Compound, Space group, Case, Method, Remark, Result
MgScPt, P-62m, "(10-10) surface, 6.1 Å film", HSE06, -, calculated energy gap 0.00 eV
Pd5Au2Ag, "Pbam, #55", "neutral missing Pd atom (site 2 of 3), periodic cell with 32 atoms", r2SCAN, -, average outward breathing displacement of the defect's nearest neighbours -0.032 Å; maximum change in position of a host atom 0.085 Å
TlSe-type InGaTe2, I4/mcm, "Nb substituting for Ga, 1 in 8", r2SCAN, -, energy of substitution 1.12 eV
GeBi2Te4, "R-3m, #166", "Ca dopant on a Bi site, 1-in-8 replacement", mBEEF, doubtful: it includes the strain energy of another functional's geometry, energy of substitution -2.35 eV
CaAg2GaS4(100), "I-42m, #121", film thickness 16.9 Å, MACE-MPA-0 (machine-learned potential), -, specific surface energy 0.24 J/m2
Mg3La4Y, "P4/mmm, #123", -, PBEsol, -, lowest optical phonon frequency at Γ (imaginary shown as negative) 48.65 cm-1
LiSbO3, R-3c, "(11-20) surface, 7.8 Å film", PBEsol, -, electron affinity 6.19 eV
TaAt4, "C2/m, #12", -, rVV10, -, bulk modulus K 21 GPa
In7AlAs8, "R3m, #160", "neutral native In interstitial, 48-atom supercell, referenced to the pure elements", PBEsol, -, formation enthalpy 2.26 eV
Mg4Pt2Ag(0001), "R-3m, #166", film thickness 14.2 Å, LDA, -, vacuum work function 2.98 eV
SrNi2Zn3, "P6/mmm, #191", "Pd dopant on a Ni site, 1-in-12 replacement", LDA, doubtful: it includes the strain energy of another functional's geometry, energy of substitution -0.78 eV
Ga2Al3P2Sb3, Cm, -, PBEsol, doubtful: the gap is so narrow that the bands may be inverted, hole conductivity effective mass (directional harmonic mean) 0.164 m_0
Zr2AgAl, P4/mmm, -, PBEsol, -, density of states within about 0.4 eV of the Fermi energy 0.751 states/eV per atom
PuOBr (plutonium oxybromide), "P4/nmm, #129", "(100) surface plane, film thickness 8.1 Å", PBEsol+SOC, -, maximum local spin moment 4.685 Bohr magnetons; largest magnitude of the atomic orbital moment μL 2.790 Bohr magnetons
fluorite-type PtSn2, Fm-3m, "W substituting for Pt, 1 in 8", AM05, doubtful, energy of substitution 3.22 eV
MgLa2FeSe3S3, R3, -, rMS-RPBEl, -, density of states within about 0.4 eV of the Fermi energy 0.479 states/eV per atom; electron spin polarization in an energy window around EF -66.13 %; maximum local spin moment 1.445 Bohr magnetons